Calculated properties

Task: estimate the r2SCAN meta-GGA result for monoclinic Ca3EuTi4O12 (space group Pm, #6).
Answer: formation energy -3.45 eV/atom

Task: estimate the r²SCAN+rVV10 result for monoclinic Tl8Se3Br2 (space group C2/m, #12).
Answer: formation energy -0.53 eV/atom

Q: What does r2SCAN meta-GGA give for monoclinic InSn3 (space group P21/m, #11)?
A: The formation energy is 0.16 eV/atom.

Task: estimate the r2SCAN meta-GGA result for Y2CoRu (space group Fm-3m).
Answer: formation energy -0.20 eV/atom

Task: estimate the r2SCAN meta-GGA result for HfH2Po (space group R3m).
Answer: formation energy -0.41 eV/atom

Q: What does r2SCAN meta-GGA give for orthorhombic CuAuZn2 (space group Pmmn, #59)?
A: The formation energy is -0.17 eV/atom.

Task: estimate the r2SCAN meta-GGA result for monoclinic Ni2GaGe (space group P21, #4).
Answer: formation energy -0.27 eV/atom

Q: What does r²SCAN+rVV10 give for monoclinic C16H14BN6Tl (space group P21, #4)?
A: The formation energy is 0.00 eV/atom.

Task: estimate the r2SCAN meta-GGA result for Cu3Te2 (space group P-421m).
Answer: formation energy -0.07 eV/atom

Task: estimate the r²SCAN+rVV10 result for monoclinic AsI (space group C2/m, #12).
Answer: formation energy -0.09 eV/atom

Task: estimate the r²SCAN+rVV10 result for Y4RhTe2Se (space group P2/m).
Answer: formation energy -1.51 eV/atom

Task: estimate the r²SCAN+rVV10 result for triclinic ZnInAlTe2Se2 (space group P1, #1).
Answer: formation energy -0.67 eV/atom

Task: estimate the r2SCAN meta-GGA result for Fe5B6 (space group Cmmm).
Answer: formation energy -0.19 eV/atom

Q: What does r2SCAN meta-GGA give for orthorhombic Y3PtSe2 (space group Fddd, #70)?
A: The formation energy is -1.80 eV/atom.

Q: What does r²SCAN+rVV10 give for monoclinic Ag3TaBr2Cl6 (space group C2/m, #12)?
A: The formation energy is -1.05 eV/atom.

Task: estimate the r2SCAN meta-GGA result for MnRuIrAl (space group F-43m).
Answer: formation energy -0.66 eV/atom

Q: What does r²SCAN+rVV10 give for monoclinic Rb3HIBr (space group C2/m, #12)?
A: The formation energy is -1.27 eV/atom.

Q: What does r²SCAN+rVV10 give for rhombohedral Cs2B12Br12 (space group R-3, #148)?
A: The formation energy is -0.76 eV/atom.

Task: estimate the r2SCAN meta-GGA result for gamma-lanthanum metal.
Answer: formation energy 0.10 eV/atom

Task: estimate the r²SCAN+rVV10 result for monoclinic RbTl2BrF2 (space group P21/m, #11).
Answer: formation energy -1.90 eV/atom

Task: estimate the r2SCAN meta-GGA result for rhombohedral Sc4Pd2ZnIn (space group R-3m, #166).
Answer: formation energy -0.66 eV/atom

Q: What does r2SCAN meta-GGA give for orthorhombic Cu5PdS4 (space group Pmmn, #59)?
A: The formation energy is -0.20 eV/atom.

Task: estimate the r2SCAN meta-GGA result for orthorhombic Ba2Pt3 (space group Cmce, #64).
Answer: formation energy -0.90 eV/atom

Task: estimate the r2SCAN meta-GGA result for trigonal LiPtF6 (space group P-31c, #163).
Answer: formation energy -1.88 eV/atom